CoNiAs (space group Amm2)
functional: r2SCAN
largest atomic moment: 1.39 μB
magnetisation: 0.00 T
size of the spin polarisation at Fermi level: 0.00 %
lead of parallel spins over the best other order: -96 meV per magnetic atom

NaEuOsH$_{6}$ (space group F$\bar{4}$3m)
functional: r2SCAN
largest atomic moment: 6.32 μB
magnetisation: 0.74 T
size of the spin polarisation at Fermi level: 100 %
lead of parallel spins over the best other order: 25 meV per magnetic atom

FeIr7 (space group P4/mmm)
functional: r2SCAN
largest atomic moment: 3.26 μB
magnetisation: 0.00 T
size of the spin polarisation at Fermi level: 0.00 %
lead of parallel spins over the best other order: -86 meV per magnetic atom

ZrCr$_{5}$P$_{3}$ (space group P2$_{1}$/m)
functional: r2SCAN
remark: the magnetic order is undecided
largest atomic moment: 2.84 μB
magnetisation: 0.00 T
size of the spin polarisation at Fermi level: 0.00 %